[MACE-MPA-0 (machine-learned potential)] ordered W0.5Mo0.5Se0.25Te1.75 [Pm] (remark: doubtful: it includes the strain energy of another functional's geometry): formation energy from the elements = -0.24 eV atom⁻¹
[DFT-PBEsol] Li2InGaO4 [C2/m]: formation energy from the elements = -1.89 eV atom⁻¹
[DFT-PBE] berlinite AlPO4 [P3_121]: formation energy from the elements = -2.62 eV atom⁻¹ [lab value: formation enthalpy = -2.995 eV/atom (hexagonal, 298.15 K)]
[PET-MAD-S 1.6 (machine-learned potential)] ordered AlP0.375As0.25Sb0.375 [P3m1]: formation energy from the elements = -0.45 eV atom⁻¹
[optB88-vdW] WV2ReS8 [P-6m2]: formation energy from the elements = -0.95 eV atom⁻¹
[r²SCAN+D3(BJ)] ordered In0.5Al0.5P [Pmc2_1] (remark: doubtful: it includes the strain energy of another functional's geometry): formation energy from the elements = -0.53 eV atom⁻¹
[SevenNet-0 (machine-learned potential)] BaPdS2 [Imma]: formation energy from the elements = -1.04 eV atom⁻¹
[SevenNet-l3i5 (machine-learned potential)] MoNb2N3 [C2/m] (remark: doubtful: it relaxed to a cell whose proportions differ from the given one's by over 8%): formation energy from the elements = -0.66 eV atom⁻¹
[DFT (LDA)] HfWO4 [P2_1]: formation energy from the elements = -3.03 eV atom⁻¹
[PET-OMat-S (machine-learned potential)] Ga2NP [P3m1]: formation energy from the elements = -0.21 eV atom⁻¹
[DFT-PBE] NdRe2Fe10 [Immm]: formation energy from the elements = 0.00 eV atom⁻¹
[SevenNet-0 (machine-learned potential)] BiScO3 [R3m]: formation energy from the elements = -2.39 eV atom⁻¹
[PW91] LuTe [P6_3/mmc]: formation energy from the elements = -1.11 eV atom⁻¹
[DFT-PBE] Fe2PtPdNi8 [Pm]: formation energy from the elements = -0.06 eV atom⁻¹
[rev-vdW-DF2] W2Mo2Se7Te [P3m1]: formation energy from the elements = -0.54 eV atom⁻¹
[DFT-r2SCAN] Re2MoO9 [P4/mmm] (remark: doubtful: it includes the strain energy of another functional's geometry): formation energy from the elements = -1.80 eV atom⁻¹